Simulation summary

At the DFT-r2SCAN level, CsRu(AsO4)2 (P-3, trigonal) shows a conduction-band density-of-states effective mass of 11 mₑ, a NC (300 K) of 8.8e+20 per cm³, a gap to the next-higher conduction band in the same spin channel of 0.11 eV, a valence-band hole effective mass of 7.4 mₑ, a hole density-of-states effective mass of 7.2 mₑ and a Nv at 300 K of 4.8e+20 per cm³. According to DFT-r2SCAN, Li2V2O5F2 (Cc, monoclinic) has a conduction-band density-of-states effective mass of 7.1 mₑ, a NC (300 K) of 4.7e+20 per cm³, a splitting between the lowest and second-lowest conduction bands of 0.00 eV, a valence-band hole effective mass of 3.0 mₑ, a hole density-of-states effective mass of 5.1 mₑ and a Nv at 300 K of 2.9e+20 per cm³.